Calculations on the surface reaction C2H2_ads → CHC_ads + H_ads on single-crystal Ir(100) with optB88-vdW//rev-vdW-DF2 (remark: not checked against measurements) yield a ΔE_r (each adsorbed species calculated separately) of 0.27 eV.

Calculations on the reaction Hf(CH3O)(MeCp)2(CH3)* → Hf(CH3O)(MeCp)2* + CH3* on Si-terminated HfSi(210) (axes b < c < a) with RPBE//rev-vdW-DF2 (remark: this method puts whole depositions too far uphill) yield a ΔE_r (each adsorbed species calculated separately) of -0.06 eV.

Calculations on CF2CCHCCF* → CCCHCCF2* + F* on θ-CuAl2(101) (Al/Cu-terminated) with r2SCAN+rVV10//rev-vdW-DF2 (remark: not checked against measurements) yield a ΔE_r (each adsorbed species calculated separately) of -1.98 eV.

With RPBE//rev-vdW-DF2, we obtain for the conversion of Al(N(CH3)2)2* and RuF5* into Al(N(CH3)2)2F* and RuF4* on aluminum/ruthenium-terminated RuAl(110) (remark: this method puts whole depositions too far uphill) a ΔE_r (each adsorbed species calculated separately) of -2.14 eV.

With optB88-vdW//rev-vdW-DF2, we obtain for dissociation of adsorbed Al(CH3O)(CH3) into adsorbed Al(CH3O) and CH3 on the Al-terminated (110) surface of D0₂₃ ZrAl3 (remark: this method puts whole depositions too far uphill) a ΔE_r (each adsorbed species calculated separately) of 0.78 eV.

Calculations on the etch step *InCl2 + HCl(g) → *InCl2-Cl + H (on 1 O) (HCl splitting its H-Cl bond; once the site has reacted with 2 HCl) on bare bixbyite In2O3(111) (1.78 nm² cell) with HSE06-D3(BJ)//r2SCAN+rVV10 (remark: not checked against measurements; other bonds change too; the product isn't quite the equation's; the reference surface relaxed to a lower form) yield a ΔE (separated reactants → product) of -1.29 eV.

With RPBE//rev-vdW-DF2, we obtain for HCOOH* dissociation into CHOH* + O* on the Rh(111) surface at an acac coverage of 1.9 nm⁻² (1.57 nm² cell, acac: acetylacetonate) (remark: not checked against measurements) a ΔE_r (each adsorbed species calculated separately) of 0.58 eV.

With rev-vdW-DF2, we obtain for the reaction SiH3Cl* → SiH2Cl* + H* on Ni/Si-terminated NiSi(111) with 1.9 dmap (1-dimethylamino-2-propoxide) per nm² preadsorbed (1.54 nm² cell, dmap: 1-dimethylamino-2-propoxide) (remark: not checked against measurements; the layer rearranges into a lower form than its reference; the layer has a lower arrangement that the search missed) a ΔE_r (each adsorbed species calculated separately) of -0.90 eV.